[PBE0] MgGe₂Br₆ in P3̄m1, #164: calculated widest gap in the density of states around EF = 3.801 eV, calculated HOMO-LUMO gap = 3.801 eV
[DFT (r2SCAN)] Sn₂GeSi₅ in P4̄2m, #111, neutral silicon self-interstitial, 32-atom supercell: calculated widest gap in the density of states around EF = 0.386 eV, calculated HOMO-LUMO gap = 0.000 eV
[WC] MgZnSi2O6 in R3, Sb substituting for Mg, 1 in 4: calculated widest gap in the density of states around EF = 2.793 eV, calculated HOMO-LUMO gap = 0.000 eV
[DFT-PBEsol] Zn₃S₂Se in R3m, #160, neutral antisite sulfur on the selenium sublattice, 24-atom supercell: calculated widest gap in the density of states around EF = 1.647 eV, calculated HOMO-LUMO gap = 1.647 eV